Calculated properties

nickel (Fm-3m), atomic oxygen adsorbed on the (111) surface, unreconstructed vicinal (557), A-type steps, 12.0 Å terraces, one O per 7.3 Å of step, O in an fcc site at the step, bound to 1 edge and 2 terrace Ni atoms; PBEsol; local magnetic moment on O 0.1 μB